We ran HSE06-D3(BJ)//r²SCAN+rVV10 on the reaction Sc(DME)* + 3 F* → Sc vacancy + ScF3(DME)(g) (DME = 1,2-dimethoxyethane) at a top Sc atom (originally bonded to 5 F) on ScF3(100) at its fivefold site (1.62 nm² cell) (remark: not checked against measurements; includes a rearrangement of the surface; the vacancy's form may be peculiar to r2SCAN+rVV10) and found that its desorption energy of the etch product is 5.88 eV.
When the reaction Hf(HCOO)3* + F* → Hf vacancy + HfF(HCOO)3(g) at a top Hf atom (originally bonded to 6 F; already out on the surface, 6.3 Å from its lattice site) on F-terminated m-HfO2(-111) (18.3 F nm⁻²) (rebuilt surface, 1.31 nm² simulation cell) is calculated with ωB97M-V//r²SCAN+rVV10 (remark: not checked against measurements; includes a rearrangement of the surface; the surface has many rebuilt forms, and lower ones may exist; the surface is metastable, as it has a lower form), the desorption energy of the etch product is 3.91 eV.